Simulation summary

Calculations on the etch step (*O)SiF3 + H(g) → *OH + SiF3(g) (H• breaking the last Si-O back bond, from the O side; once the site has reacted with 2 HF) on α-cristobalite SiO2(101) with 4.9 F per nm² (1.63 nm² cell) with transition-state theory on HSE06-D3(BJ)//r²SCAN+rVV10 (remark: this method missed its lab check on barriers; a lower path may exist; semilocal DFT tends to lower or remove radicals' barriers) yield a log10 of the elementary-step rate per free surface site in s⁻¹ from the gas at p = 1 Torr and T = 25 °C of -23.1, a log10 of the elementary-step rate per free surface site in s⁻¹ from the gas at p = 1 Torr and T = 250 °C of -10.9 and a log10 of the elementary-step rate per free surface site in s⁻¹ from the gas at p = 1 Torr and T = 600 °C of -4.5.
With transition-state theory on HSE06-D3(BJ)//r²SCAN+rVV10 with a CCSD(T) cluster correction, we obtain for the reaction SnH4(g) → SnH3* + H* (dissociative adsorption) at the two atoms of one dimer (bare Si and bare Si) on otherwise H-passivated Si(001)-2×1 surface (2.36 nm² surface cell) (remark: r2SCAN+rVV10 missed its lab check on barriers; a lower path may exist) a common logarithm of the barrier-crossing frequency per free site, in s⁻¹, from the gas at 1 Torr and 800 °C of 4.3 and a common logarithm of the barrier-crossing frequency per free site, in s⁻¹, from the gas at 1 Torr and 1000 °C of 4.1.
Calculations on the reaction SiH4(g) + H* → SiH3* + H2(g) (exchange with a surface group; the two bonds swap partners) at a surface Ge atom next to Ge on H-covered Si(001)-2×1 (2.36 nm² cell) with transition-state theory on HSE06-D3(BJ)//r²SCAN+rVV10 (remark: not checked against measurements) yield a common logarithm of the barrier-crossing frequency per free site, in s⁻¹, from the gas at 1 Torr and 400 °C of -11.9, a common logarithm of the barrier-crossing frequency per free site, in s⁻¹, from the gas at 1 Torr and 600 °C of -8.3, a common logarithm of the barrier-crossing frequency per free site, in s⁻¹, from the gas at 1 Torr and 800 °C of -6.0, a common logarithm of the barrier-crossing frequency per free site, in s⁻¹, from the gas at 1 Torr and 1000 °C of -4.4, a log10 k (s⁻¹) for barrier crossing from the adsorbed state, 400 °C of -5.0 and a log10 k (s⁻¹) for barrier crossing from the adsorbed state, 600 °C of -1.1.
With transition-state theory on r²SCAN+rVV10, we obtain for the reaction N-SiH2(NHtBu)* + NH3 → N-SiH2(NH2)* + tBuNH2 (co-reactant's ligand exchange; following N-H* + SiH2(NHtBu)2 → N-SiH2(NHtBu)* + tBuNH2; the grafted Si is bonded to one NH of the surface) on β-Si3N4(0001) with 6.0 NH2 and 6.0 NH per nm² (1.50 nm² cell) (remark: this method missed its lab check on barriers) a common logarithm of the barrier-crossing frequency per free site, in s⁻¹, from the gas at 1 Torr and 100 °C of -11.9, a common logarithm of the barrier-crossing frequency per free site, in s⁻¹, from the gas at 1 Torr and 200 °C of -9.0, a common logarithm of the barrier-crossing frequency per free site, in s⁻¹, from the gas at 1 Torr and 300 °C of -7.2, a common logarithm of the barrier-crossing frequency per free site, in s⁻¹, from the gas at 1 Torr and 400 °C of -5.8, a log10 k (s⁻¹) for barrier crossing from the adsorbed state, 100 °C of -6.3 and a log10 k (s⁻¹) for barrier crossing from the adsorbed state, 200 °C of -2.6.